{"formula": "Sn(100) on HfO2(001) (baddeleyite structure)", "xc": "r²SCAN+rVV10", "remark": "this method failed a lab check: a work of adhesion's change between two substrates", "work of separation [J m-2]": 0.680, "work of adhesion (lesser of the work of separation and twice the metal surface energy) [J m-2]": 0.682, "contact angle θ [°]": 81.4}
{"formula": "ZrSe2(0001) (P-3m1)/BP(111)B (F-43m)", "xc": "r²SCAN+rVV10", "work of separation [J m-2]": 0.443, "minimum interfacial distance [Å]": 2.10, "interface dipole barrier [eV]": 0.0847}
{"formula": "P-6m2 MoC(11-20) on R-3 MgPSe3(0001)", "xc": "r²SCAN+rVV10", "remark": "this method failed a lab check: work of separation", "work of separation [J m-2]": 1.31}
{"formula": "P63/mmc Cr2AlC(0001) on Pm-3m NiAl(110)", "xc": "r²SCAN+rVV10", "work of separation [J m-2]": 4.41, "minimum interfacial distance [Å]": 2.35, "contact potential difference [eV]": -0.229}
{"formula": "Sb2Te(0001) (P-3m1)/Cu(100) (Fm-3m), lattice match 3", "xc": "r²SCAN+rVV10", "work of separation [J m-2]": 1.34, "minimum interfacial distance [Å]": 2.47, "contact potential difference [eV]": -0.322}
{"formula": "MgF2(110) (P4_2/mnm)/Zn2SnO4(100) (Imma) [spinel (110)], lattice match 2", "xc": "r²SCAN+rVV10", "work of separation [J m-2]": 0.951, "minimum interfacial distance [Å]": 2.01, "interface dipole barrier [eV]": 0.254}
{"formula": "Pm-3m Ti3AlN(100) on P63/mmc Mg(0001)", "xc": "r²SCAN+rVV10", "work of separation [J m-2]": 1.90, "minimum interfacial distance [Å]": 2.87, "contact potential difference [eV]": 0.241}
{"formula": "NiCl2(0001) (R-3m)/TlSbTe2(0001) (R-3m)", "xc": "r²SCAN+rVV10", "work of separation [J m-2]": 0.185, "minimum interfacial distance [Å]": 3.54, "interface dipole barrier [eV]": 0.936}